tetragonal Sr2AlTaO6 in P4/mmm, tetragonal / DFT (LDA) / directionally averaged hole effective mass (harmonic mean) 1.245 mₑ
orthorhombic AgBiO2 in Pmc21, orthorhombic / DFT-PBE / cell parameter a 4.616 Å / b lattice parameter 5.969 Å / lattice parameter c 4.884 Å / ρ 8.610 g cm⁻³ / avg. NN distance r_NN 2.275 Å / min. Ag–1NN distance 2.434 Å
monoclinic Ni2Cu3Al3 in C2/m, monoclinic, +1.5% biaxial strain in the (010) plane / PET-OMAD-S (machine-learned potential) / ΔE vs. the undeformed cell 3.437 meV per atom / mean biaxial stress (tension positive) 2.822 GPa
orthorhombic ordered Ta0.5Nb0.5WS4 in Pmm2, orthorhombic / r2SCAN+rVV10 / density of states within about 0.4 eV of the Fermi energy 0.388 states/eV per atom
PtIn2 in Fm-3m / MACE-MPA-0 (machine-learned potential) (remark: without LO-TO splitting) / maximum zone-center phonon frequency (no LO-TO splitting) 130 cm⁻¹
CdZn5O6 in P3m1, on the lattice of MgZn5O6 / DFT-PBEsol / avg. NN distance r_NN 1.950 Å / mean distance d_avg of the 4 nearest atoms from the Cd site 2.119 Å
trigonal Co3Ni4Cu3 in P3m1, trigonal / DFT (r2SCAN) (remark: doubtful) / spin polarisation near the Fermi level -58.92 %
A15 V3As in Pm-3n, +1% biaxial strain in the (110) plane / DFT-PBEsol (remark: without LO-TO splitting) / maximum zone-center phonon frequency (no LO-TO splitting) 295 cm⁻¹
monoclinic ZrHf2SiO8 in P2, monoclinic / DFT-PBE / directionally averaged hole effective mass (harmonic mean) 2.192 mₑ
rhombohedral EuCO3 in R3m, rhombohedral / LAK / calculated energy band gap 0.79 eV
tetragonal ScGaAl2P4 in P4/mmm, tetragonal, +3% biaxial strain in the (001) plane / DFT (r2SCAN) / V/N 17.7 Å^3/atom
Hf4CN3 in R-3m, +3% uniaxial strain along [0001] / r2SCAN+rVV10 / calculated energy band gap 0.00 eV